First-principles data

formula & space group & method & remark & mixing enthalpy with respect to Immm Li3Cl2Br and Immm Na3Cl2Br [meV/atom] \\
\hline
Li5NaCl4Br2 & C2/m & r2SCAN+D3(BJ) & doubtful: it includes the strain energy of another functional's geometry & 9.820 \\